Computed values

the gas-phase addition MoO2Cl2 + SiCl(CH3)3 → MoO(Si(CH3)3(O))Cl3 | ωB97M-V//ωB97X-D3(BJ) | Eckart tunneling factor at the highest transition state (100 °C) 1 | Eckart tunneling factor at the highest transition state (200 °C) 1 | Eckart tunneling factor at the highest transition state (300 °C) 1 | Eckart tunneling factor at the highest transition state (400 °C) 1
gas-phase oxidative addition CuCp + SiH2Cl2 → CuH(SiHCl2)Cp | ωB97M-V//ωB97X-D3(BJ) | Eckart tunneling factor at the highest transition state (100 °C, triplet path) 1 | Eckart tunneling factor at the highest transition state (200 °C, triplet path) 1 | Eckart tunneling factor at the highest transition state (300 °C, triplet path) 1 | Eckart tunneling factor at the highest transition state (400 °C, triplet path) 1